Computed values

## MgFeF4 in Cmmm, neutral Fe monovacancy, 24 atoms per supercell, pure elements as reference
PBE results
remark: doubtful: it includes the strain energy of another functional's geometry
E_form: 0.4 eV

## WMo2VS8 in Cm, neutral Mo monovacancy (site 1 of 2), 24 atoms per supercell, pure elements as reference
optB88-vdW results
remark: doubtful: it includes the strain energy of another functional's geometry
E_form: 5.2 eV

## ordered Hf0.5Zr0.5O2 in I41/a, neutral Zr interstitial, 24 atoms per supercell, pure elements as reference
MACE-MPA-0 (machine-learned potential) results
E_form: 4.4 eV

## α-Sr3P2O8, neutral Sr monovacancy (6-fold site), 52 atoms per supercell, pure elements as reference
r2SCAN results
E_form: 11.5 eV

## TiNiSi4 in R-3m, neutral Si monovacancy (7-fold site), 24 atoms per supercell, pure elements as reference
PBEsol results
E_form: 1.8 eV

## LiYS2 in R-3m, neutral interstitial Cu, 28 atoms per supercell, pure elements as reference
AM05 results
remark: doubtful: it includes the strain energy of another functional's geometry
E_form: 1.4 eV

## RuIrO4 in P-421m, neutral Ir monovacancy, 24 atoms per supercell, pure elements as reference
PBEsol results
E_form: 2.7 eV

## Mg2GeSiO6 in R3, neutral O vacancy (site 2 of 2), 40-atom cell, from the pure elements
SevenNet-0 (machine-learned potential) results
E_form: 6.3 eV